Computed values

Calculations on a freestanding HfO2 membrane with (111) faces and 6 cation layers, derived from the polar oIII polymorph (Pca2_1) (polar axis c, with 1 × (OH⁻ added on the positive face and H⁺ added on the negative face), doped with 1 Al for Hf and 1 interstitial H per 45 Å² cell, dopants in the outermost cation layer at the polarization's positive face) with r2SCAN+rVV10 (remark: not checked against measurements; sensitive to the arrangement of H; the k-mesh can miss a band edge) yield an ionisation energy EI on the P+ side of 6.88 eV, an ionization potential of the negatively polarized surface of 6.18 eV, an electron affinity (positive polarization face) of 2.27 eV, an electron affinity E_vac − EC on the side with negative bound polarization charge of 1.57 eV and a calculated electronic band gap (counting any surface states) of 4.6 eV.
With r2SCAN+rVV10, we obtain for a t-ZrO2 (101) slab in vacuum (P42/nmc, 6 cation layers) (indexed on a 3.6 × 3.6 × 5.2 Å cell, bare, doped with 1 Zn for Zr and 1 O vacancy per 45 Å² cell, dopants in the second cation layer) (remark: not checked against measurements; the k-mesh can miss a band edge) an E_vac − E_VBM at the surface closest to the dopants of 6.29 eV, an ionisation energy of the far face of 7.15 eV, an electron affinity (EA) at the face closest to the dopants of 2.02 eV, an E_vac − E_CBM at the far surface of 2.88 eV and a calculated electronic band gap (counting any surface states) of 4.3 eV.